{"compound": "Hf2CrNi", "space_group": "P4/mmm", "system": "on the lattice of Hf2CrPt", "method": "PBEsol+DMFT", "max. long-lived d moment (PM state) [μB]": 1.399, "instantaneous d-shell moment (maximum over sites) [μB]": 2.381, "m*/m_band": 1.847}
{"compound": "Co3Fe2Ge", "space_group": "C2/m", "method": "PBEsol+DMFT", "max. long-lived d moment (PM state) [μB]": 2.073, "instantaneous d-shell moment (maximum over sites) [μB]": 2.457}
{"compound": "V4O5", "space_group": "I4/m", "method": "PBEsol+DMFT", "max. long-lived d moment (PM state) [μB]": 2.208, "instantaneous d-shell moment (maximum over sites) [μB]": 2.466}
{"compound": "W2Mo5", "space_group": "I4/mmm", "method": "PBEsol+DMFT", "max. long-lived d moment (PM state) [μB]": 0.085, "instantaneous d-shell moment (maximum over sites) [μB]": 1.749, "m*/m_band": 1.073}
{"compound": "AgMnTe2Tl", "space_group": "F222", "system": "at 2 GPa", "method": "PBEsol+DMFT", "max. long-lived d moment (PM state) [μB]": 4.759, "instantaneous d-shell moment (maximum over sites) [μB]": 4.786}
{"compound": "Co7Ir2Ni", "space_group": "P3m1", "system": "at 20 GPa", "method": "PBEsol+DMFT", "max. long-lived d moment (PM state) [μB]": 0.744, "instantaneous d-shell moment (maximum over sites) [μB]": 1.599, "m*/m_band": 1.908}
{"compound": "Cu2NiPt5", "space_group": "R-3m", "method": "PBEsol+DMFT", "max. long-lived d moment (PM state) [μB]": 0.416, "instantaneous d-shell moment (maximum over sites) [μB]": 1.065, "m*/m_band": 1.304}
{"compound": "LaYTi2O6", "space_group": "P4/mmm", "method": "PBEsol+DMFT", "max. long-lived d moment (PM state) [μB]": 0.178, "instantaneous d-shell moment (maximum over sites) [μB]": 1.310, "m*/m_band": 1.284}
{"compound": "Mg3HfTi2Pd6", "space_group": "Cmmm", "method": "PBEsol+DMFT", "max. long-lived d moment (PM state) [μB]": 0.368, "instantaneous d-shell moment (maximum over sites) [μB]": 1.654, "m*/m_band": 1.201}
{"compound": "Sr2CoGe", "space_group": "R3m", "system": "on the lattice of Sr2IrGe", "method": "PBEsol+DMFT", "max. long-lived d moment (PM state) [μB]": 0.422, "instantaneous d-shell moment (maximum over sites) [μB]": 1.436, "m*/m_band": 1.415}
{"compound": "CsFe2P2", "space_group": "I4/mmm", "system": "on the lattice of CsFe2As2", "method": "PBEsol+DMFT", "max. long-lived d moment (PM state) [μB]": 0.458, "instantaneous d-shell moment (maximum over sites) [μB]": 1.758, "m*/m_band": 1.533}
{"compound": "Ir4Mn", "space_group": "C2/m", "system": "at 2 GPa", "method": "PBEsol+DMFT", "max. long-lived d moment (PM state) [μB]": 2.359, "instantaneous d-shell moment (maximum over sites) [μB]": 2.929}